formula, space group, case, method, remark, result
wurtzite gallium(III) nitride, "P6₃mc, no. 186", "Fe_Ga-Sn_Ga pair, lowest-energy configuration for each charge state", r²SCAN, its two charges lie on unlike sites or axes; not checked against measurements, "ε(+1/0) − E_v 1.97 eV; shift per unit pressure of the (+1/0) defect level measured from the valence band edge, E_T − E_V 9 meV/GPa; rate of change with pressure of E_C − E_T for the (+1/0) level 26 meV/GPa"
Al₂SbAs, "P-4m2, no. 115", "H_Sb defect, ordered alloy", r2SCAN+rVV10 with HSE06 band edges, "a charge may not be stable; spin-orbit coupling matters here, and is left out", ε(+2/0) − E_v 0.23 eV; E_c − ε(+2/0) 1.10 eV
F at the S site of a free-standing 2H-phase Janus MoSSe monolayer, -, -, dielectric-dependent range-separated hybrid r2SCAN, such values missed their lab check, ε(+1/0) − E_v 1.41 eV; E_c − ε(+1/0) 1.19 eV; defect level ε(+1/0) with respect to the vacuum level -4.93 eV; ε(0/-1) − E_v 2.41 eV; E_c − ε(0/-1) 0.19 eV; defect level ε(0/-1) with respect to the vacuum level -3.93 eV
GaAlSb2, P-4m2, "Bi on Al's site, an ordered alloy", G₀W₀@r2SCAN + r2SCAN+rVV10 relaxation energies, "spin-orbit coupling matters here, and is left out; not converged with the cell's size; not checked against measurements", ε(+1/0) − E_v 0.63 eV
sphalerite zinc(II) selenide, -, "Va_Zn-Va_Zn pair, lowest-energy configuration for each charge state", HSE06, the pair may not be bound; not checked against measurements, "ε(-2/-3) − E_v 1.61 eV; shift per unit pressure of the (-2/-3) defect level measured from the valence band edge, E_T − E_V -34 meV/GPa; rate of change with pressure of E_C − E_T for the (-2/-3) level 107 meV/GPa"
monoclinic hafnia, "P2₁/c, no. 14", "Sr_Hf-Ta_Hf pair, lowest-energy configuration for each charge state", r²SCAN, not checked against measurements, "ε(-1/-2) − E_v 4.27 eV; shift per unit pressure of the (-1/-2) defect level measured from the valence band edge, E_T − E_V 18 meV/GPa; rate of change with pressure of E_C − E_T for the (-1/-2) level -12 meV/GPa"
PZT 50/50, "R3m, no. 160", Pd_Ti defect, DD-RSH-CAM, less sure for a partly filled d or f shell, ε(0/-2) − E_v 1.67 eV; E_c − ε(0/-2) 2.75 eV
magnesium aluminum oxide spinel, "Fd-3m, no. 227", Niᵢ defect, G₀W₀@r2SCAN + r2SCAN relaxation energies, a lower state may be missing; less sure for a partly filled d or f shell; the host's gap may be too narrow; not converged with the cell's size; not checked against measurements, ε(+1/0) − E_v 6.01 eV
alpha-stannous oxide, -, Si_O defect, DD-RSH-CAM, an unsure finite-size correction; a charge may not be stable; the host's gap may be too wide; this method missed its lab check, ε(0/-2) − E_v 0.36 eV
ZnTe, F-43m, "P on Te's site next to interstitial H, in its lowest form at each charge", DD-r2SCAN, the pair may not be bound; not checked against measurements, "ε(0/-2) − E_v 1.97 eV; shift per unit pressure of the (0/-2) defect level measured from the valence band edge, E_T − E_V -26 meV/GPa; rate of change with pressure of E_C − E_T for the (0/-2) level 132 meV/GPa"
Al7BN8, Cm, "Cd on B's site, an ordered alloy", HSE06, a charge may not be stable; the host's gap may be too narrow; not checked against measurements, ε(+1/0) − E_v 0.00 eV; E_c − ε(+1/0) 5.04 eV; ε(0/-1) − E_v 0.66 eV; E_c − ε(0/-1) 4.38 eV
"MoS₂ (2H, freestanding monolayer, 4% biaxial tension) with C in place of one S atom", -, -, dielectric-dependent range-separated hybrid r2SCAN, such values missed their lab check, ε(0/-1) − E_v 1.55 eV; E_c − ε(0/-1) 0.21 eV; defect level ε(0/-1) with respect to the vacuum level -4.82 eV
zinc-blende gallium(III) arsenide, -, "O_As-Va_As pair, M_tot = 0 μ_B at q = +2, M_tot = 1 μ_B at q = +1, metastable state at q = +2", r²SCAN, one charge is never the lowest (negative U); this method missed its lab check, ε(+2/+1) − E_v 0.16 eV; E_c − ε(+2/+1) 0.79 eV
InAl₃P₄, "P-43m, no. 215", "C_In defect, ordered alloy", r2SCAN with HSE06 band edges, a charge may not be stable; the host's gap may be too narrow; this method missed its lab check, ε(+1/0) − E_v 1.59 eV; E_c − ε(+1/0) 0.81 eV; ε(0/-1) − E_v 1.80 eV; E_c − ε(0/-1) 0.60 eV
interstitial manganese within the layer of free-standing single-layer 2H-MoTe₂, -, -, r2SCAN+rVV10, such values missed their lab check, ε(-1/-2) − E_v 1.86 eV; E_c − ε(-1/-2) -0.69 eV; defect level ε(-1/-2) with respect to the vacuum level -3.21 eV
monoclinic As2Se3, P21/c, "Bi on Se's site, on the 4e site with 2 As neighbours at a mean 2.45 Å", r2SCAN+rVV10 with HSE06 band edges, "spin-orbit coupling matters here, and is left out; this method missed its lab check", ε(+1/0) − E_v 0.59 eV; E_c − ε(+1/0) 1.41 eV; ε(0/-1) − E_v 1.10 eV; E_c − ε(0/-1) 0.90 eV
InAlP2, P-4m2, interstitial O, r2SCAN with HSE06 band edges, a lower state may be missing, ε(0/-2) − E_v 1.68 eV; E_c − ε(0/-2) 0.59 eV
rhombohedral BaTiO3, R3m, interstitial Fe, r2SCAN with HSE06 band edges, a lower state may be missing; less sure for a partly filled d or f shell; the host's gap is unsure, ε(+4/+3) − E_v 0.93 eV; E_c − ε(+4/+3) 3.03 eV; ε(+3/+2) − E_v 2.71 eV; E_c − ε(+3/+2) 1.25 eV; ε(+2/+1) − E_v 3.15 eV; E_c − ε(+2/+1) 0.81 eV
cristobalite-like germanium diselenide, "I-42d, no. 122", F_Se defect, DD-RSH-CAM, a charge may not be stable; this method missed its lab check, ε(-1/-3) − E_v 2.63 eV; E_c − ε(-1/-3) 0.22 eV
extra Rh atom in amorphous SiOₓ with x = 1.75, -, average of the lowest-energy sites of the cells, DD-PBE0 on r2SCAN geometries, not checked against measurements; the glass is a bond-switching model; charge or spin leaves the guest in some cells; an electronic state is unsure, ε(+3/+2) − E_v 0.51 eV
ZrSiO4, I41/amd, interstitial Ni, G₀W₀@r2SCAN + r2SCAN relaxation energies, a lower state may be missing; less sure for a partly filled d or f shell; the host's gap may be too narrow; not converged with the cell's size; not checked against measurements, ε(+1/0) − E_v 5.05 eV
tantalum(V) nitride, "Cmcm, no. 63", "vanadium atom occupying a Ta lattice site, occupying 8f with 6 N neighbours at an average 2.09 Å", r2SCAN with HSE06 band edges, less sure for a partly filled d or f shell; this method missed its lab check, ε(+4/0) − E_v 0.63 eV; E_c − ε(+4/0) 1.64 eV
free-standing GaTe monolayer with an Al adatom, -, -, HSE06, the same atoms are lower as another defect; such values missed their lab check, ε(+1/0) − E_v 1.63 eV; E_c − ε(+1/0) 0.54 eV; defect level ε(+1/0) with respect to the vacuum level -4.10 eV
rutile germania, "P4₂/mnm, no. 136", Cuᵢ defect, DD-RSH-CAM, a lower state may be missing; less sure for a partly filled d or f shell; the host's gap may be too wide; this method missed its lab check, ε(+3/+2) − E_v 0.66 eV; E_c − ε(+3/+2) 4.54 eV; ε(+2/+1) − E_v 4.51 eV; E_c − ε(+2/+1) 0.69 eV
HZO, "Pc, no. 7", "C_O-Hᵢ pair, O site, 1 Hf + 2 Zr neighbours at a mean 2.11 Å, net moment 0 μB at charge +3 and 1 μB at charge +2, metastable form at charge +2", HSE06, it has rearranged away from the named sites; one charge is never the lowest (negative U), ε(+3/+2) − E_v 3.11 eV; E_c − ε(+3/+2) 2.50 eV
rhombohedral yttrium oxyfluoride, -, Ptᵢ defect, G₀W₀@r2SCAN + r2SCAN relaxation energies, "a lower state may be missing; spin-orbit coupling matters here, and is left out; less sure for a partly filled d or f shell; an unsure finite-size correction; a charge may not be stable; the host's gap may be too narrow; not converged with the cell's size; not checked against measurements", ε(+3/+2) − E_v 2.02 eV
GaAl7N8, Cm, "Ag on Ga's site, an ordered alloy", DD-RSH-CAM, less sure for a partly filled d or f shell, ε(-1/-2) − E_v 2.95 eV; E_c − ε(-1/-2) 3.04 eV
α-quartz silicon dioxide, "P3₂21, no. 154", "B_Si-Cuᵢ pair, μ_tot(q = 0) = 0 μB, μ_tot(q = -1) = 1 μB", HSE06, one charge is never the lowest (negative U), ε(0/-1) − E_v 7.15 eV; E_c − ε(0/-1) 0.67 eV
an extra W atom in amorphous HfO2, -, mean over cells' lowest sites, DD-PBE0 on r2SCAN geometries, not checked against measurements; a learned potential made the glass; an electronic state is unsure, ε(+5/+4) − E_v 3.36 eV; ε(+4/+2) − E_v 3.80 eV
extra Co atom in amorphous SiOₓ with x = 1.5, -, average of the lowest-energy sites of the cells, PBEsol on r2SCAN geometries, not checked against measurements; the glass is a bond-switching model, ε(0/-1) − E_v 1.29 eV
single F adatom on 4% biaxially tensile-strained freestanding monolayer 2H-WS₂, -, -, HSE06, such values missed their lab check, ε(+1/0) − E_v 0.56 eV; E_c − ε(+1/0) 0.82 eV; defect level ε(+1/0) with respect to the vacuum level -5.33 eV; ε(0/-1) − E_v 1.04 eV; E_c − ε(0/-1) 0.34 eV; defect level ε(0/-1) with respect to the vacuum level -4.85 eV
an extra Mn atom in amorphous InGaZnO4, -, mean over cells' lowest sites, r2SCAN+rVV10 on r2SCAN geometries, not checked against measurements; a learned potential made the glass, ε(+4/+3) − E_v 0.36 eV